Simulation summary

[r²SCAN] amorphous InGaZnO4 with a low mass density of 5.24 g cm⁻³, Ga atom (bonded to 4 O; 3.62 Å from the defect) at an O vacancy holding one H (charge -1; as H on metal; the missing O was bonded to 2 In, 1 Ga and 1 Zn; nearest metals Zn at 1.8 Å, Ga at 1.9 Å, In at 2.0 Å, In at 2.6 Å and In at 3.8 Å) (remark: such values missed their lab check; a learned potential made the glass; it may ionize in a larger cell; metals trap two of the electrons, and in HSE06 such forms are almost never as stable as charge +1): quadrupole coupling C_Q of ⁷¹Ga = 32.6 MHz, field-gradient asymmetry η = 0.39
[LAK on r2SCAN geometries] am-Ga2O3, Ga atom (bonded to 4 O; to 5 O without the defect; 2.23 Å from the defect) at an O vacancy holding one H (charge +1; as H on metal; the missing O was bonded to 4 Ga; nearest metals Ga at 1.8 Å, Ga at 2.1 Å, Ga at 2.2 Å, Ga at 2.3 Å and Ga at 3.4 Å) (remark: such values missed their lab check; a learned potential made the glass): quadrupole coupling C_Q of ⁷¹Ga = -16.9 MHz